First-principles data

crystal & symmetry & case & method & volume strain ε$_{V}$ [%] \\
\hline
Ti$_{2}$NiMgO$_{6}$ & R3 & at p = 5 GPa & DFT-PBEsol & -2.506 \\
TiPbCu$_{2}$O$_{4}$ & I$\bar{4}$m2 & at p = 10 GPa & DFT-PBE & -7.276 \\
Sb2Te3 & R-3m & at 6 GPa & PBE+D3(BJ) & -10.23 \\
WSnO$_{5}$ & I4mm & at p = 5 GPa & DFT-PBEsol & -4.327 \\
RbCuMnN2 & P-4m2 & at 3 GPa & DFT-PBE & -4.266 \\
RePtSe$_{4}$ & P3m1 & at p = 4.5 GPa & rev-vdW-DF2 & -7.761 \\
Cu$_{2}$MgSr$_{2}$Bi$_{2}$O$_{8}$ & I4/mmm & at p = 4.5 GPa & PBE+D3(BJ) & -4.327 \\
AlB$_{5}$N$_{5}$P & P3m1 & at p = 8 GPa & PBE+D3(BJ) & -16.19 \\
AgAuBr2 & P3m1 & at 1.5 GPa & PBE+D3(BJ) & -5.533 \\
NbMoN2 & P-6m2 & at 5 GPa & DFT-PBEsol & -1.391 \\
Ba$_{2}$Na$_{2}$H$_{3}$F$_{3}$ & P$\bar{4}$m2 & at p = 6 GPa & DFT-PBEsol & -10.17 \\
1T-TiSe$_{2}$ & P$\bar{3}$m1 & at p = 0.5 GPa & PBE+D3(BJ) & -1.119 \\